With PBEsol on r2SCAN+rVV10 geometries, we obtain for Al in place of Hf at the 180° domain wall on (010) in polar orthorhombic (Pca21) HfO2 (with the tetragonal pattern reversed and the polar layers in register, which is locally Pbca, at -2% biaxial strain across the polar axis, charge -1, defect at (0, 0, 0) of the non-polar parent's cell, one defect per 52 Å² of wall, wall moving with oxygen crossing the cation plane) (remark: not checked against measurements) an activation energy for motion of an equal area of pristine domain wall of 0.724 eV.
Calculations on a vacancy of Ge in zinc-blende SiGe (F-43m) (an ordered alloy, net spin 2 μB at charge -2 and 1 μB at charge -3) with HISS (remark: the same atoms are lower as another defect; the spin is unsure; it has rearranged away from the named sites; this method missed its lab check) yield a (-2/-3) charge transition level above the VBM of 0.59 eV and a (-2/-3) charge transition level below the CBM of 0.76 eV.